Calculated properties

LaYIn2O6 (P4/mmm) was studied in GW (G0W0@HSE06), where its calculated band gap equals 3.26 eV. Ag2TeCl6 (R-3) (+0.5% biaxial strain in the (11-20) plane) was studied in LC-ωPBE, where its calculated band gap equals 8.08 eV. Within HSE06+D3, SiH2Br2 (C2/c, no. 15) is found to have a calculated band gap of 6.15 eV. SrAu2Ga2 (P4/nmm, no. 129) was studied in revTPSS, where its calculated band gap equals 0.00 eV. Na2ScPSe2S2 (P2/m, no. 10) was studied in CAM-B3LYP, where its calculated band gap equals 3.75 eV. Within r2SCAN, Cu2ZnGeS4 (Ama2, no. 40) (-3% biaxial strain parallel to (001), zero out-of-plane strain) is found to have a calculated band gap of 0.92 eV. In experiments on unstrained Cu2ZnGeS4 (orthorhombic, Pmn21), the band gap is 2.04 eV. Within HSE06, Ga2B6N5P3 (P3m1, no. 156) is found to have a calculated band gap of 1.33 eV. Within DD-RSH-CAM, RbNbO3 (P4mm, no. 99) is found to have a calculated band gap of 4.53 eV. Within HSE06, Fe3Pt (P4/mmm, no. 123) is found to have a calculated band gap of 0.00 eV. Within LDA, BaSnS3 (Pm-3m, no. 221) (at 12 gigapascals) is found to have a calculated band gap of 0.00 eV. Within HSEsol, WRh3 (Pm-3m, no. 221) is found to have a calculated band gap of 0.00 eV. Within rVV10, 2H-SnS2 (+1.2% [1-100]/[11-20] shear strain) is found to have a calculated band gap of 1.44 eV. In experiments on unstrained SnS2 (hexagonal, P-3m1), the band gap is 2.3 eV. Zr2TaS5Te (Cm, no. 8) (+0.5% isotropic strain within the (001) plane) was studied in rVV10, where its calculated band gap equals 0.00 eV. SiBr4 (I-43m, no. 217) was studied in HSE06+D3, where its calculated band gap equals 5.60 eV. CoAgBi6 (R-3, no. 148) was studied in HISS+SOC, where its calculated band gap equals 0.00 eV. MnFe3Ni8 (Fmmm) (+1.5% shear strain between [001] and [010]) was studied in r2SCAN, where its calculated band gap equals 0.00 eV.